First-principles data

tetragonal MoNb$_7$ (I4/mmm), (100) face, 11.5 Å film by optB88-vdW => N(E) within ~0.2 eV of E$_F$ 1.136 states/eV per atom